Be4 C3 N8 Si1 (C2) by HSE06 hybrid DFT (remark: doubtful: it includes the strain energy of another functional's geometry) => mixing enthalpy with respect to I4̄2d BeCN₂ and I4̄2d BeSiN₂ 223.8 meV per atom